crystal, system, method, remark, result
C2H4 adsorbed on Mo/N-terminated β-Mo2N(001), -, r2SCAN+rVV10//rev-vdW-DF2, the same calculation in rev-vdW-DF2 missed its lab check on binding energies, harmonic free energy of adsorption at 10 Pa and 200 °C -0.55 eV; harmonic free energy of adsorption at 10 Pa and 300 °C -0.30 eV; harmonic free energy of adsorption at 10 Pa and 400 °C -0.05 eV
bare (110) face of tungsten, "HfI4 adsorbed on a full inhibitor layer of bis(dimethylamino)dimethylsilane (bound by SiMe2(NMe2)2 → SiC4H12N* + C2H6N*; 1.3 per nm²), in-plane cell area 1.48 nm²", r2SCAN+rVV10, it binds more strongly between the inhibitors, nearest-neighbour distance from the molecule's I to inhibitor H 3.10 Å; z-position of the precursor Hf relative to the top heavy atom of the undisturbed layer 3.2 Å; net Bader charge on the adsorbed molecule -0.07 e
gaseous HfI4, name: hafnium tetraiodide, ωB97M-V without VV10//ωB97X-D3(BJ), not checked against measurements, mean electronic polarisability at zero frequency 26.7 Å^3
amorphous oxide with a metal composition of In:Ga:Zn = 3:1:1, "O vacancy (charge +1; the missing O was bonded to 2 In, 1 Ga and 1 Zn; nearest metals Ga at 1.9 Å, In at 2.4 Å, In at 2.5 Å, Zn at 2.5 Å and In at 3.6 Å)", HSE06 on r2SCAN geometries, not checked against measurements; a learned potential made the glass; it may ionize in a larger cell; this form is never the stable one in HSE06, "In, Ga and H hyperfine-induced ESR width (SD of the full spectrum about its centre) 83.7 mT; RMS field spread σ_B of the whole In, Ga and H EPR hyperfine pattern about its center of gravity (largest single-nucleus contribution excluded) 55.7 mT; effective fraction of the ~170-atom cell over which the spin is delocalised (participation ratio) 0.060"
an isolated pair of neutral Cd and Tl atoms, "lowest electronic state found, the interaction energy over the bare nuclei's repulsion", scalar-relativistic r2SCAN, not checked against measurements, screening function χ at an internuclear separation of 0.4 Å 0.0610; screening function χ at an internuclear separation of 0.45 Å 0.0479; screening function χ at an internuclear separation of 0.5 Å 0.0385; screening function χ at an internuclear separation of 0.6 Å 0.0259; screening function χ at an internuclear separation of 0.7 Å 0.0175; screening function χ at an internuclear separation of 0.8 Å 0.0119
gaseous TiCp(NH2)2⁻, anion of: diamido(cyclopentadienyl)titanium, ωB97M-V//ωB97X-D3(BJ), -, multiplicity of the electronic ground state 3
Ru(cymene)(chd) adsorbed on Ru(0001), "chd: 1,3-cyclohexadiene, cymene: p-cymene", detailed balance with unit sticking on r2SCAN+rVV10//rev-vdW-DF2, the same calculation in rev-vdW-DF2 missed its lab check on binding energies, log10 k_des (s⁻¹) at 200 °C -6.8; log10 k_des (s⁻¹) at 300 °C -2.4; log10 k_des (s⁻¹) at 400 °C 0.6
H/Si(001)-(2×1) with ε∥ = −3.0%, "reaction Sn (second layer) + Si (top layer) → Sn (top layer) + Si (second layer) (direct exchange between the top two layers; the two bonded atoms swap places directly, with no adatom or vacancy to help), in-plane supercell area 2.22 nm²", rev-vdW-DF2//r2SCAN+rVV10, not checked against measurements, energy of reaction -0.09 eV